DFT results

HSE06 predicts that ordered Cd<sub>0.75</sub>Mg<sub>0.25</sub>S in R3m has a calculated energy band gap of 2.46 eV.
DD-PBE0 predicts that ordered ZnSe<sub>0.5</sub>S<sub>0.5</sub> in P-4m2 (1 + 1 superlattice) has a calculated energy band gap of 2.75 eV.
MS-B86bl predicts that a sheet of Ni3GeTe2 has a calculated energy band gap of 0.00 eV.
HSE06+D3(BJ) predicts that a 2D slab of Ni<sub>3</sub>GaTe<sub>2</sub> (two layers, turned 180°, Te over Ga) has a calculated energy band gap of 0.00 eV.
PBEsol+D3 predicts that a 2D slab of Po<sub>2</sub>Bi<sub>2</sub>S (two layers, parallel, Po over Po) has a calculated energy band gap of 0.38 eV.
HISS predicts that a 2D slab of nickel dioxide (two layers, turned 180°, O over Ni) has a calculated energy band gap of 3.59 eV.
r2SCAN predicts that ordered Mo<sub>0.5</sub>W<sub>0.5</sub>IrCo<sub>2</sub> in Amm2 (1 + 1 superlattice) has a calculated energy band gap of 0.00 eV.
PBEsol gives Y2Cr2In in Cmmm a calculated energy band gap of 0.00 eV.